Si-site In in 3C-silicon carbide (charge -1, defect conc. 1E20 cm-3, w/o free-carrier scattering) was studied in HSE06 (partly with r2SCAN force constants) + T-matrix and Boltzmann transport (remark: the same calculation in r2SCAN missed its lab check on dopants that give free carriers; the defect's scattering is probably a little low; may not be converged in the phonon mesh; from a small supercell, whose images affect the defect strongly), where its lattice thermal conductivity κL at 300 K including only the force-constant perturbation of the defect equals 376 W/mK.
A Te substitutional in diamond (carbon) (1×10²⁰ defects per cm³ in the -1 charge state, 1 unpaired spin each, Te displaced from the lattice site, without phonon-carrier scattering) was studied in r2SCAN + T-matrix and Boltzmann transport (remark: this method missed its lab check on dopants that give free carriers; leaves out scattering by the defect's spin or reorientation), where its lattice thermal conductivity κL at 300 K in the mass-only approximation for defect scattering equals 520 W/mK and its lattice thermal conductivity κL at 300 K including only the force-constant perturbation of the defect equals 674 W/mK.
Within PBEsol (partly with r2SCAN force constants) + T-matrix and Boltzmann transport, Mg-site B in magnesium oxide (MgO) (neutral, off-center B, 1 unpaired electron) (remark: the same calculation in r2SCAN missed its lab check; leaves out scattering by the defect's spin or reorientation) is found to have a lattice contribution to the thermal conductivity at 300 K with 1 × 10¹⁷ defects per cm³ of 54.2 W/mK, a lattice thermal conductivity at 300 K for a defect concentration of 1 × 10¹⁸ cm⁻³ of 54.0 W/mK, a κL at 300 K with 1 × 10¹⁹ defects/cm³ of 51.9 W/mK, a lattice contribution to the thermal conductivity at 300 K with 1 × 10²⁰ defects per cm³ of 39.7 W/mK and a phonon thermal conductivity at 300 K and a defect density of 1 × 10²¹ cm⁻³ of 20.3 W/mK.
Within HSE06 (partly with r2SCAN force constants) + T-matrix and Boltzmann transport, Al-site Fe in aluminum nitride (AlN) (defect conc. 1E20/cm3, q = -1, 4 unpaired e⁻, excl. free-carrier scattering) (remark: the same calculation in r2SCAN missed its lab check on dopants that give free carriers; the defect's scattering is probably a little low; leaves out scattering by the defect's spin or reorientation) is found to have a κL (⊥ c, 300 K) of 141 W/mK and a κL ∥ c at 300 K of 142 W/mK.